- SrScHf2N4 (001) (space group C2/m, No. 12): r²SCAN specific surface energy 1.3 J/m^2
- AlB2-type magnesium diboride (11-22) (space group P6/mmm, No. 191): r2SCAN+rVV10 specific surface energy 2.2 J/m^2